DFT results

Ba4Sn2Bi5 (space group P2/m) by HSE06 -> E<sub>f</sub> -0.75 eV per atom
Ta3WCu4Al4 (space group Cm), neutral Cu-on-Al antisite (next to 2 Al, 4 Cu and 6 Ta), 36-atom cell, from the pure elements by LDA (remark: doubtful: it includes the strain energy of another functional's geometry) -> energy of formation 1.12 eV
Sn<sub>3</sub>Ge<sub>3</sub>STe<sub>5</sub> (space group P1, No. 1), Va<sub>Ge</sub><sup>×</sup> defect (next to 2 S and 4 Te), supercell size: 24 atoms by HSE06 -> calculated largest energy gap near the Fermi level 0.435 eV, calculated ε(lowest unoccupied) − ε(highest occupied) 0.000 eV
Ti<sub>8</sub>Al (space group I4/mmm, No. 139) by EAM (force field) (remark: without LO-TO splitting) -> highest optical phonon frequency at Γ 336 1/cm
Co<sub>5</sub>NiGa<sub>6</sub>, (010) thin film, t<sub>film</sub> ≈ 12 Å, surface ∥ parent {110}_cubic, outermost Co → Fe by r²SCAN -> magnetic moment 0.61 μB/atom
Rb<sub>3</sub>RhF<sub>6</sub> (space group P-1, No. 2), Va<sub>F</sub><sup>×</sup> defect (site 1 of 3), supercell size: 30 atoms by LDA -> net μ<sub>spin</sub> per cell 1 μB, largest single-site spin moment (m<sub>max</sub>) 0.776 μB
TaMoS<sub>3</sub>Se (space group P3m1, No. 156), Va<sub>Mo</sub><sup>×</sup> defect (next to 3 S and 3 Se), relative to the pure elements, supercell of 36 atoms by rVV10 -> energy of formation 4.97 eV
TiNbFe<sub>4</sub> (space group F-43m, No. 216), Co<sub>Fe</sub> defect, on 1 of 16 sublattice sites by mBEEF (remark: doubtful) -> density of states N(E) averaged over approximately E<sub>F</sub> ± 0.4 eV 0.899 states/eV per atom, DOS spin polarization near E<sub>F</sub> -23.11 %, net μ<sub>spin</sub> per cell 24.31 μB, largest single-site spin moment (m<sub>max</sub>) 2.322 μB
(110)-oriented Ta<sub>5</sub>Ru<sub>3</sub> surface (space group P4/mmm, No. 123), 9.0 Å thick film by GGA-PBEsol -> WF 4.47 eV
(11-20)-oriented KPtO<sub>6</sub>I surface (space group P312, No. 149), 7.8 Å thick film by HSE06 -> surface energy γ 1.23 J/m^2
Sc<sub>2</sub>AuAg<sub>3</sub> (space group P4mm, No. 99), Ga<sub>Au</sub> defect, on 1 of 4 sublattice sites by GGA-PBEsol -> density of states N(E) averaged over approximately E<sub>F</sub> ± 0.4 eV 0.338 states/eV per atom
LuVO<sub>4</sub> (space group C2/c, No. 15), Au<sub>Lu</sub> defect, on 1 of 4 sublattice sites by WC (remark: doubtful: it includes the strain energy of another functional's geometry) -> substitution energy 11.89 eV
CaZnO<sub>2</sub> (space group P3<sub>1</sub>21, No. 152) by GGA-PBEsol -> C<sub>33</sub> 146.2 GPa, C<sub>44</sub> 27.44 GPa, Poisson's ratio from the Hill-averaged bulk and shear moduli 0.427, longitudinal wave speed c<sub>L</sub> in a polycrystal 5.638 km s⁻¹, transverse wave speed c<sub>T</sub> in a polycrystalline solid 2.016 km s⁻¹, θ<sub>D</sub> from elastic constants 285.7 K
Ni<sub>2</sub>PtF<sub>8</sub>, (001) thin film, ≈8-Å-thick layer with the outermost F substituted by Br, indices in the ordered crystal's lattice basis by GGA-PBEsol -> largest single-site spin moment (m<sub>max</sub>) 1.658 μB
orthorhombic MnAl<sub>6</sub>, Ni<sub>Mn</sub> defect, on 1 of 4 sublattice sites by r²SCAN -> substitution energy -0.49 eV
ZrPdHg<sub>2</sub> (space group P4/mmm, No. 123) by r²SCAN -> density of states N(E) averaged over approximately E<sub>F</sub> ± 0.4 eV 0.830 states/eV per atom